DFT results

We ran DFT-r2SCAN on Ga_Zn (site 1 of 3) in Sr2Ag3Zn4Sn (space group C222) (substituted fraction x = 1/12) and found that its average DOS within approximately ±0.4 eV of the Fermi level is 0.427 states/eV per atom. We ran DFT (LDA) on Ti substituting for Nb in Cs2AgNbSe4 (space group Fddd) (1 in 4) and found that its largest local magnetic moment (spin contribution) is 0.144 μ_B. When Zr2PdH2(100) (space group I4/mmm) (4.7 Å thin film) is calculated with r2SCAN+D3(BJ)-ATM, the specific surface energy is 2.0 J/m². When KGeF2Cl(010) (space group P21/m) (11.7 Å thin film) is calculated with vdW-DF-C09, the conduction band minimum below the vacuum level is 2.4 eV. When KMnO4(001) (space group Pnma) (11.1 Å thin film) is calculated with DFT-HSE06, the conduction band minimum below the vacuum level is 5.2 eV. When Cd3ZnSTe2Se (space group Pm) is calculated with Stillinger-Weber (force field), the bulk modulus B is 52 GPa. We ran DFT-HSE06 on P_C in SnSi4CGe4 (space group I-4m2) (substituted fraction x = 1/5) and found that its average DOS within approximately ±0.4 eV of the Fermi level is 0.109 states/eV per atom. We ran WC on MnSbTe (space group P21/c) and found that its magnetic moment per atom is 0.5 μ_B/atom.